With GGA-PBEsol, we obtain for Y at the La position in LaMn2Li3 (P6/mmm, #191) (substituted fraction x = 1/6) a substitution energy of 0.09 eV.
With r²SCAN, we obtain for Ge substituting for Sn in AgCu2Sn (P-6m2) (1 in 8) a substitution energy of 0.26 eV.
With r²SCAN, we obtain for Sn substituting for Mo (site 2 of 3) in TaMoN2 (P3) (1 in 9) a substitution energy of 3.31 eV.
With SevenNet-0 (machine-learned potential), we obtain for P at the Se position in ordered AlSe0.25S0.75 (P3m1, #156) (substituted fraction x = 1/4) (remark: doubtful: it includes the strain energy of another functional's geometry) a substitution energy of 1.46 eV.
With SevenNet-0 (machine-learned potential), we obtain for In at the Cd position (site 2 of 2) in ordered Mg0.2Cd0.8O (C2/m, #12) (substituted fraction x = 1/12) a substitution energy of -0.64 eV.
With DFT-LDA, we obtain for I substituting for Te in PbCdTe2 (R-3m) (1 in 14) (remark: doubtful: it includes the strain energy of another functional's geometry) a substitution energy of -0.62 eV.
With GGA-PBE, we obtain for Co at the Al position (site 2 of 2) in ordered Sc0.4In0.2Al0.4N (R3m, #160) (substituted fraction x = 1/8) (remark: doubtful: it includes the strain energy of another functional's geometry) a substitution energy of 3.17 eV.
With GGA-PBE, we obtain for B substituting for Si (site 2 of 2) in Ge3Si3N8 (C2) (1 in 6) (remark: doubtful: it includes the strain energy of another functional's geometry) a substitution energy of 2.66 eV.